Computed values

At the r2SCAN meta-GGA level, a (010)-oriented ordered Ga0.5Al0.5N surface (Cm, no. 8) (film thickness 4.7 Å) shows a calculated electronic band gap of 2.03 eV. According to HSE06 hybrid DFT, a (11-20)-oriented indium monobismuthide surface (P-6m2, no. 187) (film thickness 12.0 Å) has a calculated electronic band gap of 0.00 eV. According to HSE06 hybrid DFT, a (110)-oriented Ru1 Sn4 surface (Ccce, no. 68) (film thickness 5.5 Å) has a calculated electronic band gap of 0.00 eV. At the evGW0@r²SCAN level, a two-dimensional structure of S4 Se2 Sn3 (R3, no. 146) (number of layers: 1) shows a calculated electronic band gap of 3.13 eV. According to DFT-LDA, the (110) surface of Ti3Sn (Cmcm) (15.0 Å film) has a calculated electronic band gap of 0.00 eV. According to HSE06 hybrid DFT, Cs1 Fe2 Sb2 (I4/mmm, no. 139) has a calculated electronic band gap of 0.00 eV. According to CAM-B3LYP, Mo1 Os1 Te4 W1 (P-1, no. 2) has a calculated electronic band gap of 3.12 eV. According to r2SCAN meta-GGA, the (10-10) surface of Cs2SrMnBr6 (P-3m1) (6.7 Å film) has a calculated electronic band gap of 3.20 eV. At the DFT (PBEsol) level, Au1 Bi1 Cs2 (Cmcm, no. 63) shows a calculated electronic band gap of 0.89 eV. According to DFT (PBEsol), a (11-20)-oriented Cu1 Ga1 La1 Pd1 surface (R3m, no. 160) (film thickness 8.7 Å) has a calculated electronic band gap of 0.00 eV. According to HSE06 hybrid DFT, Ag1 Cu9 (Pmmm, no. 47) has a calculated electronic band gap of 0.00 eV. According to DFT (PBEsol), Al2 Hg2 Mg1 Sr1 (C2/m, no. 12) has a calculated electronic band gap of 0.00 eV. According to LDA+SOC, Nb3VTe8 (R-3m) (remark: not the ground state) has a calculated electronic band gap of 0.00 eV. At the r²SCANh level, Ga5 Ge6 O30 Sc7 (P1, no. 1) shows a calculated electronic band gap of 4.91 eV. According to HSE12s, a (101)-oriented ordered TiIn0.8Al0.2 surface (P4/mmm, no. 123) (film thickness 8.7 Å) has a calculated electronic band gap of 0.00 eV. At the HSE06 hybrid DFT level, a (100)-oriented Cu3 La3 Ni1 surface (C2/m, no. 12) (film thickness 10.0 Å) shows a calculated electronic band gap of 0.00 eV. According to HISS, a (11-20)-oriented Ag1 Pt3 surface (R-3m, no. 166) (film thickness 4.1 Å) has a calculated electronic band gap of 0.00 eV. According to HSE06+D3(BJ), ordered Ti0.25Hf0.75Se2 (P2/m, no. 10) has a calculated electronic band gap of 0.73 eV. According to DFT-LDA, a (10-10)-oriented In2 Mg1 Rh3 surface (P-3m1, no. 164) (film thickness 15.5 Å) has a calculated electronic band gap of 0.00 eV. According to DFT (PBEsol), the (100) surface of CoCrAs2 (Pmn21) (6.9 Å film) has a calculated electronic band gap of 0.00 eV. According to r2SCAN meta-GGA, a (101)-oriented Nb5 V1 W4 surface (P4/mmm, no. 123) (film thickness 9.4 Å) has a calculated electronic band gap of 0.00 eV. At the HSE06 hybrid DFT level, Au1 Ge1 Zr4 (P4/mcc, no. 124) shows a calculated electronic band gap of 0.00 eV. At the HSE06 hybrid DFT level, a (010)-oriented Cl1 Cs2 H1 O1 surface (P2_1/m, no. 11) (film thickness 9.3 Å) shows a calculated electronic band gap of 4.59 eV. According to HSE12s+SOC, a (100)-oriented Al4 As4 Ga1 P1 surface (Imm2, no. 44) (film thickness 8.0 Å) has a calculated electronic band gap of 1.85 eV.